DFT results

* amorphous Al$_{2}$O$_{3}$ with 7.2 OH/nm², reaction Mo(CO)6 → Mo(CO)5* + CO at a full inhibitor layer of hexafluoroacetylacetone (enol) (bound by Hhfac + OH* → C5HO2F6* + H2O; 2.7 per nm²), 1.11 nm² cell, gas at 10 Pa: transition-state theory on rev-vdW-DF2//r²SCAN+rVV10 (remark: not checked against measurements; from a constrained structure, not a true saddle; one patch of a glass that a learned potential made; the final products' energy is unknown; the slab has a lower form; with estimated vibrations) log10 of the net rate per site in s⁻¹, ignoring competing reactions (150 °C) -82.1, log10 of the net rate per site in s⁻¹, ignoring competing reactions (250 °C) -66.4, log10 of the net rate per site in s⁻¹, ignoring competing reactions (350 °C) -55.8
* amorphous HfO$_{2}$ with 6.7 OH/nm², reaction Hf(NEtMe)4 → HfC12H32N4(H)* (in which the surface's O-H bond parts, with what it took from the surface in brackets; Hf(NEtMe)4 = tetrakis(ethylmethylamido)hafnium) at a full inhibitor layer of trimethoxy(propyl)silane (bound by Si(nPr)(OMe)3 + H* → SiC5H13O2* + CH4O; 2.5 per nm²), 1.19 nm² cell, gas at 10 Pa: transition-state theory on r²SCAN+rVV10 (remark: not checked against measurements; an unconfirmed saddle; one patch of a glass that a learned potential made; other bonds change too; the product can fall back, so it assumes a further step that takes 1 s; with estimated vibrations) log10 of the net rate per site in s⁻¹, ignoring competing reactions (150 °C) -23.3, log10 of the net rate per site in s⁻¹, ignoring competing reactions (250 °C) -22.7, log10 of the net rate per site in s⁻¹, ignoring competing reactions (350 °C) -22.3